First-principles data

With PBEsol, we obtain for Hg4SnGe3S4 (P3m1, no. 156) (at the lattice parameters of Hg4SnPb3S4) a mean distance to the nearest neighbour of 2.737 Å and a mean distance from the Ge site to its 6 nearest neighbours of 2.817 Å.